{"formula": "tetragonal Ag2MnSnTe4", "sg": "I-42m, no. 121", "xc": "r2SCAN+rVV10", "avg. Bader vol. (Ag) [Å3]": 25.1, "avg. Bader vol. (Mn) [Å3]": 17.7, "avg. Bader vol. (Sn) [Å3]": 26.4, "avg. Bader vol. (Te) [Å3]": 41.1}